{"compound": "half-Heusler niobium iron antimonide", "method": "r²SCAN", "remark": "signs depend on the cell's orientation", "electrons' part of the Pockels coefficient (r41) [pm/V]": -1.03}
{"compound": "Ga2InN3", "space_group": "Cc", "method": "r2SCAN + spin-orbit coupling", "remark": "The undoped crystal's own electrons and holes change the coefficient by 10 μV/K or more up to 10¹⁸ per cm³ at 900 K, and the second set's often at heavier doping and lower temperature too. Those values hang on the gap, and on giving electrons and holes the same relaxation time. r2SCAN usually makes a gap too narrow. HSE06 gives these bands a gap of 1.92 eV", "undoped Seebeck coefficient (900 K) [μV/K]": -455}
{"compound": "CaGaSn", "space_group": "P63/mmc", "method": "HSE06 + spin-orbit coupling", "undoped Seebeck coefficient (300 K) [μV/K]": -12, "undoped Seebeck coefficient (600 K) [μV/K]": -24, "undoped Seebeck coefficient (900 K) [μV/K]": -34}
{"compound": "chalcostibite copper antimony disulfide", "system": "temperature: 300 K", "method": "r2SCAN+rVV10", "median speed (heat carriers along the best direction) [km/s]": 1.7, "median lifetime (heat carriers along the best direction) [ps]": 24}